Relaxed structures from a DFT study of interstitial H near the interface of Si3N4 on GaN(1-100)

They can include metastable forms and reference structures, such as a clean host or a free molecule. Learned potentials proposed many of the starting structures, and made any amorphous part.

A periodic cell (Ga80H19N150Si50, charge +1), relaxed in r2SCAN:
299
Lattice="12.7344 0 0 0 10.3688 0 -0.7444 -0.0573 24.4299" pbc="T T T"
N 4.18 4.299 0.188
Ga 4.657 2.326 0.429
Ga 7.772 2.573 0.444
Ga 10.931 2.435 0.522
N 1.414 9.599 0.619
Ga 1.435 2.496 0.688
N 10.822 4.456 0.743
N 1.254 4.561 0.705
N 7.674 4.607 0.696
N 10.837 9.69 0.694
Ga 1.263 7.686 0.913
Ga 4.542 7.742 0.933
Ga 10.837 7.729 0.93
Ga 7.74 7.754 0.943
N 4.736 9.678 0.86
N 7.767 9.679 0.974
N 9.325 1.96 1.542
Ga 12.529 10.325 1.531
N 3.079 1.903 1.614
N 12.52 1.91 1.568
N 6.229 2.006 1.571
Ga 2.882 5.137 1.608
Ga 3.018 10.318 1.65
Ga 9.358 0.023 1.743
Ga 9.314 5.141 1.747
Ga 12.424 5.14 1.705
Ga 6.212 0.056 1.801
N 2.909 7.076 1.752
Ga 6.362 5.25 1.879
N 6.119 7.104 1.852
N 9.277 7.078 1.878
N 12.408 7.098 1.855
Ga 12.513 2.536 3.448
N 2.974 4.506 3.442
N 12.521 9.715 3.427
Ga 3.017 2.546 3.454
Ga 6.174 2.557 3.463
Ga 9.336 2.558 3.451
N 12.485 4.488 3.519
N 2.973 9.69 3.481
N 6.135 4.504 3.563
N 9.301 4.501 3.552
Ga 2.931 7.734 3.581
Ga 12.474 7.759 3.629
N 6.165 9.73 3.594
N 9.351 9.717 3.553
Ga 6.126 7.784 3.659
Ga 9.312 7.758 3.655
N 1.394 1.929 4.372
N 4.588 1.934 4.415
N 7.757 1.939 4.413
N 10.927 1.926 4.397
Ga 1.361 5.136 4.418
Ga 1.37 10.345 4.391
Ga 10.959 10.346 4.433
Ga 7.767 -0.008 4.483
Ga 10.913 5.144 4.478
Ga 4.519 5.163 4.455
Ga 7.749 5.161 4.525
N 1.349 7.092 4.483
N 4.521 7.111 4.496
N 7.711 7.108 4.535
N 10.897 7.097 4.537
Ga 4.543 10.353 4.454
Ga 1.382 2.556 6.245
N 1.371 9.699 6.23
Ga 4.569 2.571 6.274
Ga 7.747 2.562 6.284
Ga 10.931 2.552 6.269
N 1.379 4.508 6.257
N 4.548 4.522 6.278
N 7.725 4.509 6.32
N 10.908 4.502 6.302
Ga 1.359 7.741 6.311
Ga 4.535 7.755 6.333
N 4.541 9.708 6.272
N 7.75 9.706 6.288
N 10.948 9.696 6.265
Ga 10.904 7.739 6.353
Ga 7.721 7.755 6.36
Ga 6.145 -0.013 7.173
N -0.201 1.915 7.188
N 2.97 1.932 7.186
N 6.153 1.941 7.212
N 9.343 1.921 7.198
Ga -0.216 5.133 7.205
Ga 9.319 5.142 7.249
Ga 2.959 5.154 7.216
Ga 6.131 5.162 7.239
N 2.946 7.106 7.223
N 6.123 7.114 7.246
N 12.507 7.088 7.219
Ga -0.197 10.331 7.195
Ga 2.944 10.346 7.185
Ga 9.354 10.337 7.183
N 9.305 7.093 7.251
Ga 2.978 2.582 9.039
N -0.212 4.483 9.034
Ga -0.245 7.723 9.048
N -0.185 9.678 9.025
N 2.956 9.71 9.011
N 6.148 9.723 8.977
N 9.342 9.678 8.987
Ga -0.194 2.532 9.055
Ga 9.343 2.55 9.06
Ga 6.16 2.592 9.076
N 2.98 4.529 9.054
N 6.141 4.534 9.066
N 9.293 4.496 9.074
Ga 9.283 7.726 9.087
Ga 2.948 7.755 9.051
Ga 6.129 7.77 9.083
Ga 4.562 0.032 9.873
Ga 7.753 -0.018 9.877
N 10.89 7.044 9.938
N 1.348 7.089 9.944
Ga 10.934 10.287 9.914
N 1.415 1.906 9.991
N 7.758 1.943 9.999
N 10.946 1.872 9.97
N 4.551 1.99 10.008
Ga 1.375 5.131 9.967
Ga 10.912 5.092 9.957
Ga 4.572 5.175 10.021
N 4.53 7.126 9.98
N 7.691 7.105 10.038
Ga 1.393 10.321 9.997
Ga 7.707 5.155 10.05
N 7.755 9.684 11.64
N 4.611 9.778 11.642
Ga 1.292 7.734 11.75
N 10.946 9.583 11.691
Ga 1.455 2.522 11.836
Ga 10.973 2.455 11.829
N 10.9 4.397 11.755
N 1.403 4.467 11.785
Ga 10.831 7.643 11.762
Ga 4.484 7.822 11.782
Ga 7.797 2.596 11.865
Ga 4.562 2.673 11.875
N 7.657 4.548 11.907
N 4.605 4.619 11.883
Ga 7.648 7.761 11.898
N 1.428 9.691 11.855
Ga 6.222 0.051 12.543
N 6.17 1.972 12.65
N -0.304 6.96 12.631
Ga 9.357 10.145 12.621
Ga -0.237 4.961 12.71
N 2.851 7.104 12.702
N 9.381 1.734 12.789
N -0.099 1.849 12.751
Ga 9.332 4.961 12.789
Ga 2.938 5.171 12.763
N 9.27 6.943 12.763
Ga -0.232 10.244 12.755
Ga 3.134 10.336 12.766
N 5.998 7.371 12.933
N 3.03 1.928 12.975
Ga 6.119 5.301 13.04
H 6.16 2.147 13.657
N 3.837 9.173 14.145
H 11.958 9.893 14.141
Si 2.666 7.987 14.226
N 8.961 9.204 14.209
N -0.317 4.042 14.349
Si -0.299 7.422 14.297
N 9.297 3.884 14.37
N 3.161 4.349 14.413
Si 9.279 7.548 14.44
Si 5.45 8.562 14.355
N 6.365 9.978 14.37
Si 9.578 2.193 14.51
Si -0.11 2.381 14.458
Si 2.908 2.663 14.643
N 1.053 8.455 14.612
N 6.021 4.999 14.986
N 10.882 7.518 14.962
N 11.163 1.778 15.13
Si 7.87 10.046 15.184
N 1.398 2.149 15.392
N 0.287 6.286 15.416
H 11.167 0.854 15.547
Si 4.475 4.424 15.514
N 8.428 6.328 15.486
N 8.574 1.235 15.627
N 2.873 7.147 15.684
N 5.572 7.577 15.748
N 4.272 2.652 15.798
Si -0.362 4.825 15.847
Si 9.179 4.688 15.852
H 10.937 7.295 15.949
Si 6.768 6.314 16.02
Si 1.272 7.444 16.09
H 7.327 3.52 16.439
N 10.776 4.852 16.516
N 7.681 9.049 16.545
Si 4.192 7.115 16.681
H 6.705 8.81 16.688
N 2.226 0.109 16.883
N 8.246 3.568 16.881
N 4.261 5.37 16.978
Si 1.615 1.757 17.13
H 1.586 4.87 17.111
N 0.644 4.511 17.234
Si 8.641 1.889 17.292
Si 4.424 2.237 17.459
N 0.795 8.019 17.569
H 9.904 9.77 17.571
Si 1.034 9.722 17.839
N 6.626 6.255 17.876
Si 8.53 9.467 17.942
N 12.04 9.948 17.938
N 4.783 0.595 18.021
N 2.847 2.518 18.136
Si 10.86 5.343 18.124
N 3.838 8.099 18.071
Si 3.426 9.843 18.087
N 5.622 3.285 18.229
Si 5.385 5.091 18.224
N 7.737 0.667 18.309
N 0.231 2.004 18.263
N 10.092 2.119 18.277
N 10.906 7.036 18.307
Si 12.082 8.213 18.467
Si 11.495 1.052 18.695
Si 0.363 3.703 18.715
H 2.333 6.188 18.884
Si 6.207 0.265 19.019
N 9.328 5.135 18.979
N 8.459 8.079 18.96
N 11.573 4.22 19.246
N 2.084 9.859 19.227
Si 6.857 7.499 19.263
Si 9.956 3.522 19.406
Si 9.536 6.845 19.386
Si 3.425 7.007 19.405
N 6.038 8.995 19.411
N 4.787 5.869 19.677
Si 5.79 2.765 19.894
Si 2.757 2.884 19.852
N 1.554 4.16 19.922
H 7.505 4.346 19.882
N -0.147 8.369 20.08
H 5.307 8.919 20.114
N 11.052 0.47 20.363
N 6.008 1.17 20.503
N 4.311 3.275 20.498
Si 1.484 8.94 20.508
N 6.95 3.843 20.581
N 2.829 7.854 20.808
N 9.451 2.836 20.938
H 12.091 3.326 20.929
N 2.115 1.816 21.005
N 9.976 6.888 21.008
N 6.896 7.207 20.997
Si 4.803 4.813 21.065
H 10.698 6.189 21.204
Si 11.876 9.514 21.165
H 7.137 6.265 21.274
H 2.756 1.116 21.352
Si 1.752 4.99 21.447
Si 10.623 1.714 21.559
N -0.63 2.547 21.581
N 3.36 5.277 21.803
N 0.7 9.793 21.804
Si 8.019 3.231 21.873
Si 0.966 2.317 22.161
Si 5.88 0.995 22.281
N 1.162 6.387 22.363
Si 9.791 7.83 22.384
Si 6.941 8.261 22.422
H 11.569 3.892 22.46
Si 2.623 7.451 22.49
N 10.986 9.063 22.537
N 8.515 9.031 22.642
N 1.26 3.923 22.687
N 5.582 4.849 22.667
N 5.739 9.568 22.655
N 7.103 2.1 22.904
N 8.435 4.603 22.863
N 11.449 4.841 22.852
N 2.677 9.161 23.124
N 10.138 1.324 23.199
N 4.419 1.22 23.287
Si 4.08 5.324 23.341
Si 0.313 5.207 23.429
Si 9.832 10.022 23.384
Si 1.209 10.072 23.385
Si 6.984 5.346 23.511
Si 4.185 9.89 23.522
N 1.032 1.387 23.575
Si 9.95 5.159 23.569
N 6.888 7.037 23.648
N 9.891 6.821 23.733
N 3.763 6.929 23.679
H 2.598 3.992 23.999
H -0.001 6.788 24.099
H 6.967 9.883 24.419

A periodic cell (Ga80H19N150Si50, charge -1), relaxed in r2SCAN:
299
Lattice="12.7344 0 0 0 10.3688 0 -0.7444 -0.0573 24.4299" pbc="T T T"
Ga 4.64 2.293 0.398
Ga 10.928 2.453 0.546
Ga 7.74 2.626 0.476
N 1.422 9.591 0.611
Ga 1.474 2.535 0.688
N 1.315 4.569 0.687
N 7.608 4.627 0.739
N 10.847 9.687 0.704
N 10.807 4.46 0.773
N 4.741 9.664 0.847
Ga 1.306 7.653 0.92
Ga 10.851 7.715 0.947
Ga 4.585 7.707 0.965
Ga 7.735 7.742 0.976
N 7.783 9.686 0.971
Ga 12.549 10.328 1.521
N 3.073 1.865 1.635
N 12.534 1.913 1.561
N 6.209 1.991 1.571
N 9.321 1.967 1.553
Ga 3.256 5.096 1.567
Ga 9.36 0.03 1.744
Ga 12.478 5.129 1.687
Ga 3.028 10.291 1.655
Ga 6.216 0.044 1.797
Ga 9.227 5.142 1.752
Ga 5.906 5.211 1.793
N 2.923 7.085 1.77
N 9.297 7.083 1.888
N 12.43 7.092 1.854
N 6.174 7.171 1.892
Ga 12.527 2.54 3.44
N 12.534 9.714 3.428
Ga 3.025 2.547 3.456
Ga 6.177 2.604 3.454
Ga 9.34 2.574 3.453
N 2.975 4.488 3.488
N 12.5 4.489 3.518
N 2.986 9.68 3.499
N 6.183 4.522 3.626
N 9.317 4.509 3.567
Ga 2.953 7.714 3.577
Ga 12.495 7.754 3.621
N 6.176 9.746 3.611
N 9.362 9.724 3.561
Ga 6.153 7.785 3.661
Ga 9.321 7.76 3.655
N 1.395 1.921 4.385
N 4.598 1.936 4.428
N 7.765 1.947 4.418
N 10.939 1.93 4.401
Ga 1.387 5.13 4.397
Ga 1.384 10.341 4.386
Ga 10.971 10.351 4.424
Ga 4.556 -0.008 4.453
Ga 7.773 0.007 4.48
Ga 4.549 5.142 4.452
Ga 10.925 5.149 4.457
Ga 7.743 5.17 4.506
N 1.361 7.09 4.496
N 4.541 7.105 4.516
N 10.916 7.104 4.541
N 7.738 7.123 4.563
Ga 1.391 2.563 6.237
N 1.38 9.7 6.241
Ga 4.579 2.581 6.267
Ga 7.756 2.581 6.272
Ga 10.941 2.562 6.259
N 1.384 4.513 6.27
N 4.558 4.527 6.311
N 7.747 4.523 6.34
N 10.922 4.511 6.304
Ga 1.371 7.741 6.306
Ga 10.917 7.745 6.347
Ga 4.548 7.755 6.326
N 4.551 9.712 6.285
N 7.762 9.717 6.299
N 10.959 9.704 6.271
Ga 7.737 7.763 6.362
Ga 2.955 -0.017 7.18
Ga 6.155 -0.004 7.17
N -0.194 1.922 7.196
N 2.978 1.937 7.194
N 6.164 1.949 7.22
N 9.353 1.931 7.203
Ga -0.206 5.14 7.198
Ga 2.967 5.158 7.212
Ga 6.148 5.168 7.234
Ga 9.332 5.151 7.243
N -0.217 7.095 7.23
N 2.955 7.112 7.235
Ga -0.187 10.338 7.191
Ga 9.363 10.348 7.178
N 6.137 7.123 7.26
N 9.323 7.104 7.265
Ga -0.188 2.542 9.05
Ga 2.985 2.59 9.034
N -0.206 4.492 9.042
Ga -0.237 7.731 9.045
Ga 2.956 7.763 9.048
N -0.178 9.687 9.033
N 2.963 9.718 9.019
N 6.156 9.733 8.986
N 9.351 9.69 8.994
Ga 6.168 2.602 9.068
Ga 9.351 2.561 9.052
N 2.985 4.537 9.066
N 6.151 4.543 9.078
N 9.304 4.507 9.084
Ga 9.294 7.736 9.086
Ga 6.137 7.778 9.08
Ga 4.57 0.041 9.872
Ga 7.761 -0.008 9.876
N 10.899 7.054 9.948
Ga 10.941 10.297 9.915
N 1.421 1.914 9.996
N 10.952 1.882 9.976
N 4.558 1.999 10.013
N 7.766 1.954 10.004
Ga 1.38 5.139 9.965
Ga 10.919 5.102 9.957
Ga 4.579 5.182 10.017
Ga 7.716 5.164 10.048
N 1.355 7.098 9.952
N 4.537 7.134 9.987
N 7.7 7.115 10.046
Ga 1.4 10.33 9.995
N 7.76 9.694 11.645
N 4.616 9.788 11.646
N 10.95 9.593 11.698
Ga 1.459 2.531 11.834
Ga 10.976 2.465 11.828
N 10.902 4.406 11.761
N 1.406 4.476 11.791
Ga 1.296 7.742 11.751
Ga 10.835 7.652 11.764
Ga 4.489 7.83 11.781
Ga 7.801 2.606 11.862
Ga 4.567 2.681 11.87
N 4.609 4.628 11.887
N 7.662 4.558 11.911
Ga 7.653 7.77 11.896
N 1.432 9.699 11.86
Ga 6.226 0.06 12.545
N -0.301 6.968 12.636
Ga 9.361 10.153 12.625
N 6.175 1.981 12.653
Ga -0.235 4.968 12.71
N 2.855 7.112 12.706
Ga 3.137 -0.026 12.766
N 9.384 1.741 12.794
N -0.096 1.858 12.751
Ga 9.335 4.968 12.791
Ga 2.943 5.178 12.764
N 9.274 6.952 12.768
Ga -0.227 10.254 12.756
N 6.002 7.381 12.935
N 3.035 1.936 12.976
Ga 6.123 5.308 13.04
H 6.165 2.159 13.659
N 3.837 9.181 14.149
H 11.973 9.908 14.147
Si 2.667 7.993 14.23
N 8.962 9.211 14.215
N -0.326 4.047 14.347
Si -0.298 7.426 14.301
N 9.292 3.888 14.373
N 3.16 4.355 14.415
Si 9.28 7.554 14.444
Si 5.45 8.568 14.356
N 6.366 9.985 14.373
Si 9.578 2.198 14.514
Si -0.108 2.388 14.458
Si 2.91 2.668 14.643
N 1.054 8.457 14.618
N 6.021 5.004 14.985
N 10.883 7.528 14.967
N 11.165 1.785 15.131
Si 7.87 10.051 15.19
N 1.399 2.149 15.387
N 0.285 6.287 15.417
Si 4.476 4.428 15.516
N 8.425 6.334 15.483
H 11.17 0.869 15.565
N 8.575 1.239 15.632
N 2.872 7.146 15.683
N 5.569 7.58 15.745
N 4.277 2.655 15.793
Si -0.374 4.829 15.845
Si 9.171 4.691 15.855
Si 6.765 6.32 16.024
H 10.938 7.315 15.957
Si 1.272 7.442 16.095
H 7.321 3.52 16.448
N 10.765 4.862 16.514
N 7.678 9.052 16.549
Si 4.19 7.118 16.683
H 6.7 8.819 16.694
N 2.215 0.103 16.879
N 8.243 3.568 16.882
N 4.261 5.373 16.976
Si 1.609 1.75 17.131
H 1.572 4.85 17.106
N 0.629 4.492 17.218
Si 8.639 1.89 17.305
Si 4.423 2.238 17.458
N 0.792 8.012 17.572
H 9.895 9.77 17.573
Si 1.03 9.717 17.847
N 6.626 6.255 17.867
N 12.035 9.938 17.94
N 4.782 0.592 18.006
Si 8.523 9.466 17.953
N 2.845 2.512 18.123
Si 10.844 5.345 18.127
N 3.836 8.107 18.063
Si 3.422 9.847 18.086
N 5.616 3.288 18.231
Si 5.385 5.094 18.226
N 7.73 0.667 18.311
N 0.22 1.992 18.257
N 10.089 2.117 18.285
N 10.899 7.038 18.311
Si 12.083 8.206 18.483
Si 11.485 1.036 18.712
Si 0.346 3.692 18.707
H 2.35 6.192 18.868
Si 6.195 0.269 19.027
N 9.319 5.138 18.984
N 8.453 8.075 18.96
N 11.562 4.224 19.236
N 2.083 9.86 19.225
Si 6.849 7.494 19.282
Si 9.95 3.523 19.425
Si 9.531 6.847 19.403
Si 3.425 7.022 19.407
N 6.032 8.995 19.418
N 4.803 5.899 19.669
Si 2.75 2.901 19.841
Si 5.778 2.778 19.911
N 1.554 4.174 19.863
H 7.512 4.334 19.884
N -0.135 8.366 20.087
H 5.343 8.93 20.165
N 11.01 0.423 20.356
N 5.978 1.173 20.499
N 4.296 3.312 20.486
Si 1.495 8.953 20.527
N 6.952 3.837 20.581
N 2.83 7.86 20.806
N 9.432 2.833 20.943
N 2.129 1.823 20.992
H 12.042 3.37 21.006
N 9.988 6.889 21.016
N 6.914 7.197 21.005
Si 4.77 4.854 21.071
H 10.694 6.175 21.221
Si 11.873 9.499 21.177
H 7.108 6.246 21.287
H 2.824 1.213 21.408
Si 1.698 5.007 21.398
N -0.653 2.485 21.496
Si 10.589 1.687 21.55
N 3.311 5.327 21.765
N 0.696 9.819 21.801
Si 7.996 3.235 21.896
Si 0.93 2.288 22.119
Si 5.873 0.973 22.293
N 1.11 6.388 22.325
Si 9.797 7.82 22.403
Si 6.953 8.242 22.447
H 11.512 3.872 22.505
Si 2.62 7.381 22.488
N 1.14 3.921 22.56
N 8.525 9.022 22.645
N 10.995 9.049 22.552
N 5.747 9.538 22.639
N 5.546 4.865 22.652
N 7.083 2.096 22.906
N 8.402 4.602 22.883
N 11.409 4.823 22.862
N 2.676 9.122 23.109
N 10.127 1.313 23.196
N 4.408 1.17 23.259
Si 0.3 5.187 23.428
Si 4.006 5.219 23.353
Si 9.838 10.012 23.401
Si 1.227 10.071 23.39
Si 4.184 9.85 23.516
N 1.048 1.399 23.561
H 2.486 3.698 23.584
Si 9.917 5.147 23.603
Si 6.931 5.331 23.562
N 3.69 6.835 23.728
N 9.896 6.813 23.744
N 6.884 7.03 23.664
H 0.012 6.784 24.095
N 3.239 3.955 24.266
H 6.991 9.9 24.42

A periodic cell (Ga80H19N150Si50, charge +1), relaxed in r2SCAN:
299
Lattice="12.7344 0 0 0 10.3688 0 -0.7444 -0.0573 24.4299" pbc="T T T"
Ga 7.778 2.587 0.439
Ga 4.676 1.784 0.484
Ga 10.934 2.443 0.521
H 4.49 3.782 0.529
N 4.525 4.793 0.581
N 1.39 9.619 0.608
Ga 1.456 2.541 0.656
N 1.289 4.589 0.712
N 7.677 4.603 0.713
N 10.839 9.688 0.692
N 10.822 4.457 0.757
N 4.731 9.754 0.834
Ga 1.23 7.707 0.901
Ga 10.827 7.723 0.935
Ga 4.539 7.779 0.939
Ga 7.735 7.718 0.951
N 7.789 9.648 0.962
N 9.328 1.955 1.538
Ga 12.515 10.348 1.53
N 3.081 1.896 1.607
N 6.254 1.946 1.571
N 12.54 1.931 1.556
Ga 2.868 5.236 1.644
Ga 9.364 0.02 1.74
Ga 12.423 5.145 1.707
Ga 6.149 5.208 1.736
Ga 2.947 10.277 1.672
Ga 9.279 5.131 1.751
N 6.106 7.128 1.843
N 2.887 7.163 1.756
Ga 6.269 10.351 1.839
N 9.278 7.07 1.884
N 12.401 7.103 1.86
Ga 12.511 2.549 3.442
Ga 9.334 2.56 3.449
N 2.958 4.526 3.449
N 12.519 9.725 3.425
Ga 3.018 2.569 3.46
Ga 6.17 2.575 3.457
N 6.122 4.517 3.514
N 12.482 4.497 3.522
N 2.965 9.705 3.499
N 9.3 4.497 3.556
Ga 2.923 7.75 3.601
Ga 12.467 7.766 3.631
N 6.163 9.712 3.618
N 9.347 9.717 3.552
Ga 6.127 7.757 3.651
Ga 9.306 7.753 3.655
Ga 1.356 -0.01 4.403
N 1.395 1.942 4.366
N 4.586 1.942 4.409
N 7.75 1.939 4.405
N 10.928 1.928 4.392
Ga 1.352 5.145 4.43
Ga 4.527 5.161 4.447
Ga 10.954 10.35 4.434
Ga 4.544 -0.006 4.46
Ga 7.769 -0.007 4.492
Ga 10.902 5.147 4.476
Ga 7.719 5.154 4.482
N 1.341 7.102 4.489
N 4.514 7.112 4.498
N 7.709 7.103 4.536
N 10.894 7.102 4.539
Ga 1.38 2.564 6.246
N 1.367 9.706 6.234
Ga 4.568 2.577 6.275
Ga 7.744 2.57 6.277
Ga 10.928 2.557 6.265
N 1.374 4.514 6.264
N 4.545 4.526 6.276
N 7.717 4.515 6.3
N 10.905 4.505 6.302
Ga 1.354 7.746 6.318
Ga 4.534 7.757 6.332
N 4.537 9.713 6.274
N 7.749 9.706 6.293
N 10.946 9.7 6.266
Ga 10.899 7.742 6.355
Ga 7.718 7.752 6.356
Ga 2.943 -0.017 7.188
Ga 6.144 -0.011 7.175
N -0.203 1.92 7.186
N 2.968 1.937 7.184
N 6.151 1.943 7.209
N 9.339 1.924 7.193
Ga 9.308 5.143 7.237
Ga 12.511 5.138 7.208
Ga 2.958 5.159 7.216
Ga 6.132 5.164 7.233
N 2.943 7.112 7.225
N 6.12 7.117 7.246
N 12.502 7.093 7.223
Ga -0.203 10.336 7.199
Ga 9.351 10.34 7.185
N 9.301 7.095 7.251
Ga 2.977 2.586 9.039
N -0.215 4.486 9.036
N -0.187 9.682 9.027
N 2.954 9.713 9.012
N 6.146 9.725 8.978
N 9.34 9.68 8.988
Ga -0.196 2.536 9.054
Ga 6.159 2.594 9.073
Ga 9.341 2.553 9.056
N 2.979 4.533 9.054
N 6.14 4.536 9.063
N 9.289 4.5 9.068
Ga -0.249 7.726 9.051
Ga 9.28 7.727 9.086
Ga 2.946 7.758 9.053
Ga 6.127 7.771 9.083
Ga 4.562 0.035 9.875
Ga 7.751 -0.017 9.878
N 10.886 7.046 9.94
N 1.347 7.092 9.946
Ga 10.931 10.29 9.915
N 1.414 1.909 9.99
N 7.756 1.945 9.998
N 10.943 1.875 9.967
N 4.55 1.993 10.008
Ga 1.373 5.134 9.967
Ga 10.906 5.095 9.955
Ga 4.571 5.177 10.02
Ga 7.705 5.156 10.048
N 4.529 7.128 9.981
N 7.688 7.106 10.039
Ga 1.391 10.324 9.999
N 7.754 9.685 11.641
N 4.611 9.78 11.643
N 10.945 9.585 11.691
Ga 1.455 2.525 11.836
Ga 10.972 2.457 11.827
N 10.898 4.399 11.754
N 1.403 4.469 11.786
Ga 10.828 7.644 11.763
Ga 1.291 7.736 11.752
Ga 4.485 7.823 11.784
Ga 7.796 2.598 11.863
Ga 4.562 2.675 11.874
N 7.656 4.55 11.906
N 4.605 4.621 11.883
Ga 7.647 7.762 11.899
N 1.428 9.693 11.856
Ga 6.222 0.052 12.546
N 6.17 1.973 12.65
N -0.306 6.962 12.631
Ga 9.357 10.147 12.621
N -0.099 1.85 12.75
Ga -0.239 4.963 12.709
N 2.852 7.105 12.702
N 9.38 1.736 12.788
Ga 9.33 4.962 12.789
Ga 2.939 5.171 12.764
N 9.268 6.944 12.767
Ga -0.232 10.246 12.755
Ga 3.135 10.337 12.768
N 5.998 7.372 12.936
N 3.031 1.93 12.977
Ga 6.119 5.302 13.041
H 6.161 2.15 13.657
N 3.84 9.173 14.147
H 11.96 9.891 14.141
Si 2.669 7.987 14.226
N 8.964 9.206 14.209
N -0.315 4.043 14.348
Si -0.299 7.422 14.298
N 9.297 3.886 14.37
N 3.163 4.351 14.415
Si 9.279 7.549 14.444
Si 5.452 8.561 14.358
N 6.367 9.978 14.373
Si 9.579 2.195 14.507
Si -0.11 2.383 14.457
Si 2.909 2.665 14.645
N 1.055 8.454 14.611
N 6.02 5 14.99
N 10.882 7.517 14.965
N 11.164 1.779 15.128
Si 7.873 10.048 15.184
N 1.398 2.153 15.394
N 0.288 6.286 15.416
H 11.167 0.855 15.545
Si 4.475 4.426 15.519
N 8.427 6.328 15.494
N 8.576 1.237 15.625
N 2.876 7.147 15.685
N 4.273 2.654 15.801
Si -0.359 4.825 15.847
N 5.575 7.578 15.754
Si 9.18 4.688 15.854
Si 6.765 6.311 16.027
H 10.937 7.29 15.951
Si 1.274 7.443 16.088
H 7.327 3.521 16.438
N 10.779 4.849 16.515
N 7.689 9.048 16.545
Si 4.193 7.117 16.685
H 6.713 8.805 16.688
N 2.231 0.115 16.877
N 8.245 3.569 16.881
N 4.262 5.372 16.984
Si 1.618 1.762 17.132
H 1.588 4.877 17.113
N 0.647 4.514 17.237
Si 8.646 1.892 17.289
Si 4.425 2.238 17.462
N 0.796 8.025 17.563
H 9.913 9.771 17.563
Si 1.036 9.728 17.828
N 6.617 6.253 17.894
Si 8.541 9.467 17.939
N 12.043 9.955 17.93
N 4.786 0.593 18.017
N 2.851 2.519 18.14
Si 10.867 5.343 18.121
N 3.841 8.101 18.075
Si 3.427 9.845 18.084
N 5.617 3.287 18.241
Si 5.372 5.091 18.243
N 7.746 0.667 18.303
N 0.236 2.01 18.268
N 10.098 2.124 18.271
N 10.911 7.037 18.3
Si 12.082 8.218 18.458
Si 11.498 1.057 18.692
Si 0.372 3.711 18.723
H 2.315 6.204 18.864
Si 6.215 0.26 19.005
N 9.333 5.136 18.976
N 8.473 8.081 18.959
N 11.578 4.225 19.248
N 2.082 9.865 19.22
Si 6.874 7.497 19.258
Si 9.961 3.523 19.404
Si 9.546 6.843 19.386
Si 3.411 7.004 19.402
N 6.053 8.992 19.405
N 4.75 5.846 19.7
Si 5.79 2.766 19.903
Si 2.76 2.886 19.856
N 1.574 4.176 19.924
H 7.502 4.345 19.894
N -0.152 8.371 20.072
H 5.312 8.912 20.096
N 11.038 0.462 20.353
N 6.018 1.163 20.49
N 4.311 3.262 20.522
Si 1.473 8.951 20.496
N 6.951 3.838 20.593
N 2.81 7.855 20.8
N 9.45 2.83 20.93
H 12.076 3.339 20.942
N 2.111 1.815 20.999
N 9.993 6.881 21.008
N 6.908 7.179 20.985
Si 4.784 4.798 21.103
H 10.712 6.179 21.201
Si 11.865 9.513 21.154
H 7.116 6.228 21.254
H 2.764 1.137 21.366
Si 1.756 4.987 21.468
Si 10.62 1.708 21.55
N -0.635 2.537 21.565
N 0.685 9.809 21.789
Si 8.025 3.22 21.872
N 3.359 5.268 21.872
Si 0.963 2.328 22.149
Si 5.911 0.961 22.249
N 1.161 6.394 22.374
Si 9.806 7.819 22.386
Si 6.966 8.222 22.414
H 11.571 3.889 22.472
Si 2.598 7.475 22.48
N 10.993 9.059 22.538
N 8.524 9.016 22.634
N 5.758 9.526 22.621
N 1.234 3.923 22.673
N 5.577 4.848 22.696
N 7.101 2.082 22.897
N 8.446 4.581 22.87
N 11.456 4.833 22.873
N 2.642 9.176 23.111
N 4.408 1.147 23.193
N 10.135 1.319 23.193
Si 0.329 5.195 23.431
Si 4.115 5.432 23.384
Si 4.196 9.807 23.447
Si 9.834 10.016 23.381
Si 1.186 10.092 23.37
Si 7 5.318 23.53
N 1.037 1.401 23.568
Si 9.954 5.151 23.582
N 6.909 7.012 23.647
N 3.812 7.056 23.632
N 9.9 6.814 23.736
H -0.001 6.817 24.085
H 6.975 9.863 24.411
